Simulation summary

crystal  symmetry  case  theory  remark  result  experimental value
trigonal MgNi2O3  P-3m1, trigonal  (0001) in-plane biaxial strain of -3%  DFT-PBEsol  -  largest spin moment on one atom 1.558 μB; energy relative to the unstrained cell 17.41 meV/atom; mean in-plane stress, positive in tension -10.31 GPa  -
In4TeSe2S  P3m1  -  PET-MAD-S 1.6+D3(BJ) (machine-learned potential)  -  shear modulus (Hill average) 15.03 GPa; Young's modulus (Hill average) 38.34 GPa; elastic constant C11 65.83 GPa; elastic constant C12 22.33 GPa; elastic constant C13 12.86 GPa; elastic constant C33 39.23 GPa  -
B1 magnesium selenide  -  -  DFT-PBE  -  mean electronic relative permittivity 6.573  electronic permittivity 5.95 (rock-salt)
mercuric chloride  -  2D sheet  GLLB-SC  -  mean electron effective mass 0.76 m_e  -
tetragonal Hf2SnSiO8  I-4m2, tetragonal  (001) in-plane biaxial strain of +1%  DFT-r2SCAN  -  strain normal to the (001) plane -0.631 %  -
gray antimony (Sb)  -  -  PBE+D3(BJ)  doubtful  density of states within about 0.4 eV of the Fermi level 0.186 states/eV per atom  -
AuSbO2  R-3m  at 5 GPa  DFT-PBEsol  -  volume 16 Å³/atom  -
tetragonal manganese chromite  I41md, tetragonal  (100) in-plane biaxial strain of +3%  rigid-ion Morse (force field)  doubtful  energy relative to the unstrained cell 16.93 meV/atom; mean in-plane stress, positive in tension 8.200 GPa  -
hexagonal molybdenum  P63/mmc, hexagonal  -  DFT (LDA)  -  density of states within about 0.2 eV of the Fermi level 1.279 states/eV per atom; mean Fermi velocity 5.273 10⁵ m/s  -
rock-salt GaTe  Fm-3m  -  DFT-r2SCAN  doubtful: it includes the strain energy of another functional's geometry  energy relative to the P63/mmc structure 200.3 meV/atom  -
rhombohedral HfTiC  R3m, rhombohedral  (0001) in-plane biaxial strain of +1%  DFT-PBE  -  strain normal to the (0001) plane -0.576 %  -
monoclinic Cd2InVO6  C2/m, monoclinic  ε_[001] = +1%, uniaxial  mBJ  -  calculated band gap 2.2 eV  -